Calculations on Zr5Mo [P-1] with r²SCAN yield a DOS near EF (about ±0.4 eV) of 1.237 states/eV per atom. Calculations on ScVO4 [P2/c] with r2SCAN+rVV10 yield a ΔHf of -3.2 eV per atom. With HSEsol, we obtain for Mg₂Cd₂S₃Se [P4/mmm] (remark: doubtful) a calculated band gap Eg of 0.7 eV. With HSE06, we obtain for a Zn_Ga center (site 3 of 3) in Ga₃AlAs₂Sb₂ [Pm] (1/12 substitution) a calculated max. energy gap near EF of 0.273 eV and a calculated E_LUMO − E_HOMO of 0.000 eV. Calculations on a Cu_Mg center in MgSc₂SnO₆ (magnesium scandium tin oxide) [R3] (1/4 substitution) with MS1 yield a total spin moment per cell of 1 μB and a largest local spin magnetic moment μ_spin of 0.689 μB. With HSE06, we obtain for the (010) surface of LiFePb2O6 [C2/c] (7.9 Å film) (remark: not the ground state; doubtful) a conduction band minimum below the vacuum level of 5.2 eV. With HSE06+D3, we obtain for a sheet of HBiSe2O6 [Cc] (1 layer) (remark: doubtful) an IP of 7.0 eV. Calculations on intermetallic PtAuAg₂ [P-6m2] with MACE-MPA-0 (machine-learned potential) yield a cell volume per atom of 17 Å^3/atom. With HSE12, we obtain for Nd2CN2O2 [P-3m1] a calculated band gap Eg of 5.3 eV. With r2SCAN+rVV10, we obtain for the (101) surface of Ta₄NiP (tantalum nickel phosphide) [P4/mcc] (3.8 Å slab) a surface energy of 2.8 J m⁻². With PBEsol, we obtain for a neutral Hᵢ center in CuSbSnS₄ [Imma] (28-atom supercell, referenced to the pure elements) an E_form of 0.3 eV. With DD-RSH-CAM, we obtain for an Au_Y center in Y₂C₃N₆ [P-1] (1/6 substitution) a calculated max. energy gap near EF of 2.151 eV and a calculated E_LUMO − E_HOMO of 1.928 eV. With HSE06, we obtain for Mg substituting for Bi (12-fold site) in In5Sn2Bi5 [C2/m] (1 in 15) (remark: doubtful: it relaxed to a cell whose proportions differ from the given one's by over 8%) a DOS near EF (about ±0.4 eV) of 0.450 states/eV per atom. Calculations on the (101) surface of SrNi4Ga2 [I4/mcm] (13.1 Å film) with PBEsol yield a work function Φ of 3.5 eV. With HSE06, we obtain for intermetallic UNi₄In [F-43m] (remark: doubtful) a spin polarization around the Fermi energy of 13.71 % and a largest local spin magnetic moment μ_spin of 1.873 μB. Calculations on Mg₂CdHgSe₄ (magnesium cadmium mercury selenide) [I-42m] with AM05 yield a calculated max. energy gap near EF of 1.035 eV and a calculated E_LUMO − E_HOMO of 1.035 eV.